{"formula": "LiZrPtGa", "sg": "F-43m", "case": "neutral gallium-on-zirconium antisite defect (Ga_{Zr}), 32-atom cell, chemical potentials of the pure elements", "xc": "SCAN", "remark": "doubtful: it includes the strain energy of another functional's geometry", "formation energy [eV]": 2.32}
{"formula": "MgZn₂S₃", "sg": "Cm", "case": "indium on the zinc site (In_{Zn}), 1/10 substitution", "xc": "DFT-r2SCAN", "calculated max. energy gap near EF [eV]": 2.006, "calculated E_LUMO − E_HOMO [eV]": 0.141}
{"formula": "Sc₄AuGa₃", "sg": "P4/mmm", "case": "neutral gold-on-gallium antisite defect (Au_{Ga}) (site 2 of 2), 32-atom cell, chemical potentials of the pure elements", "xc": "DFT-PBEsol", "remark": "doubtful", "formation energy [eV]": -0.53}
{"formula": "Cu3Ag3Sn2", "sg": "Pmm2", "xc": "BLYP", "N(E) within ~0.4 eV of EF [states/eV per atom]": 0.257}
{"formula": "VIr₈", "sg": "I4/mmm", "case": "neutral iridium vacancy (Vac_{Ir}) (next to 10 Ir and 2 V), V-rich case, periodic cell with 27 atoms", "xc": "rev-vdW-DF2", "remark": "doubtful: it includes the strain energy of another functional's geometry", "formation energy [eV]": 2.37}
{"formula": "Hf₂Ta₃Mo₃C₈", "sg": "P1", "xc": "DFT-PBEsol", "N(E) within ~0.4 eV of EF [states/eV per atom]": 0.326}
{"formula": "Hf3Zr3C2P2", "sg": "Cm", "xc": "DFT-r2SCAN", "mass per unit volume [g/cc]": 9.140, "avg. NN distance rNN [Å]": 2.354, "unit-cell parameter a [Å]": 10.97, "b lattice parameter [Å]": 3.444, "cell parameter along the c axis [Å]": 8.611, "β angle of the conventional unit cell [degrees]": 90.02}
{"formula": "KLi₂As(010) surface", "sg": "Pmmn", "case": "9.9 Å thin film", "xc": "MS2", "remark": "doubtful: it includes the strain energy of another functional's geometry", "surface energy [J m-2]": 0.43}
{"formula": "CuHg₂InSe₄(010) surface", "sg": "Cm", "case": "8.4 Å thin film", "xc": "DFT-r2SCAN", "E_vac − E_VBM [eV]": 5.18}
{"formula": "Mg₃RhPt₂In₃", "sg": "P31m", "xc": "DFT-r2SCAN", "N(E) within ~0.4 eV of EF [states/eV per atom]": 0.411}
{"formula": "ZrNbNiP(010) surface", "sg": "P2₁/m", "case": "7.1 Å thin film", "xc": "DFT (LDA)", "E_vac − EF [eV]": 4.06}
{"formula": "Ba₂AlGa₃O₈", "sg": "P3", "xc": "DFT-PBEsol", "mean clamped-ion dielectric constant": 3.370, "static refractive index n(0) averaged over directions": 1.836, "extraordinary minus ordinary refractive index": -0.013}
{"formula": "Mn₂Cr₃AlSe₈", "sg": "R-3m", "case": "arsenic on the selenium site (As_{Se}) (next to 3 Cr and 1 Mn), 1/16 substitution", "xc": "PBEsol+DMFT", "highest long-lived on-site d-electron moment in the paramagnetic (PM) phase [Bohr magnetons]": 4.756, "max. instantaneous d moment [Bohr magnetons]": 4.784}
{"formula": "Fe₂Co₃Ni₂", "case": "(100) surface slab, ca. 8 Å thick, in the ordered crystal's own setting, outermost Fe sites occupied by Mn", "xc": "DFT-PBEsol", "E_vac − EF [eV]": 4.07}
{"formula": "SrAlGaS₄", "sg": "I222", "xc": "DFT-PBEsol", "direction-averaged hole mass mh (harmonic mean) [m₀]": 0.851, "VRH shear modulus G [GPa]": 24.64, "Hill-averaged Young's modulus [GPa]": 61.18, "highest phonon frequency at q = 0 for the cell used in the calculation [1/cm]": 466.2, "enthalpy of mixing ΔH_mix from the I422 end members SrAl₂S₄ and SrGa₂S₄ [meV atom⁻¹]": 0.729, "νH": 0.241}
{"formula": "MgBeCd₂Te₄", "sg": "P1", "case": "phosphorus on the tellurium site (P_{Te}) (site 1 of 4), 1/16 substitution", "xc": "DFT-HSE06", "calculated max. energy gap near EF [eV]": 2.137, "calculated E_LUMO − E_HOMO [eV]": 0.000}